## C15H19CuN3O2 (P-1)
r2SCAN+rVV10 results
mean Bader charge on nitrogen atoms: -1.01 e
mean Bader charge on hydrogen atoms: 0.04 e
mean Bader charge on copper atoms: 1.09 e
mean Bader charge on carbon atoms: 0.20 e
mean Bader charge on oxygen atoms: -0.90 e

## AuTe₂Zr₆ (P6̄2m, no. 189)
DFT (r2SCAN) results
shear modulus of elasticity: 53.1 GPa
Young modulus: 139 GPa
Poisson's ratio σ: 0.31
density: 8.29 g cm⁻³
bulk modulus: 121 GPa
elastic anisotropy index Aᵁ: 0.04

## AuBaSeTe₂Y (Cmcm, no. 63)
r2SCAN+rVV10 results
conduction-band effective mass along a: 0.38 m_e
electron effective mass along [001]: 0.92 m_e
electron effective mass along b: 1.1 m_e

## RhRu (P3̄m1, no. 164)
DFT (r2SCAN) results
density of states at the Fermi level: 1.02 per eV per atom

## C12H11N3O5 (P21)
r2SCAN+rVV10 results
K/G: 2.71
longitudinal sound velocity: 3.78 km/s
shear sound velocity: 1.88 km/s
Debye velocity: 2.11 km/s
Debye temperature θD: 299 K
minimum lattice thermal conductivity: 0.95 W m-1 K-1

## Er₄O₂₆S₄Te₄ (P1̄, no. 2)
DFT (r2SCAN) results
S 3p PDOS per atom integrated over occupied states: 1.2
occupied S 3p band center relative to the valence band maximum: -6.34 eV
O 2p PDOS per atom integrated over occupied states: 4.9
occupied O 2p band center relative to the valence band maximum: -2.58 eV

## CoGaMnO₄ (P4₁22, no. 91)
r2SCAN+U results
Co 3d PDOS per atom integrated over occupied states: 7.2
occupied Co 3d band center relative to the valence band maximum: -3.49 eV
Mn 3d PDOS per atom integrated over occupied states: 4.9
occupied Mn 3d band center relative to the valence band maximum: -4.24 eV
Ga 4s PDOS per atom integrated over occupied states: 0.5
occupied Ga 4s band center relative to the valence band maximum: -7.22 eV

## N₂S₂Sn (C2/m, no. 12)
r2SCAN+rVV10 results
K/G: 1.54
longitudinal sound velocity: 3.42 km/s
shear sound velocity: 2.02 km/s
Debye velocity: 2.24 km/s
Debye temperature θD: 238 K
minimum lattice thermal conductivity: 0.53 W m-1 K-1